Ga2BaGeS6(21-3) (P1, triclinic); r²SCAN+rVV10 (remark: from the mean of two faces 0.3 eV apart; a learned potential puts a cut that couldn't be used 0.18 J/m² lower); semilocal electron affinity: 3.58 eV; semilocal ionisation energy: 6.66 eV
Rh2VSn (I4/mmm); r2SCAN meta-GGA (remark: the magnetic order is undecided); net moment: 0.47 μB per atom
Co2CaSi3(001) (I4/mmm, tetragonal), sites: 2; the study of adsorption in the RPA (on RPBE's orbitals and structures); energy of CO on one atom less that at its best other site, in the RPA: 0.10 eV
Zn2CdSe3(100) (Imm2, orthorhombic); r2SCAN meta-GGA; adsorption energy of whole H2 in r2SCAN: -0.06 eV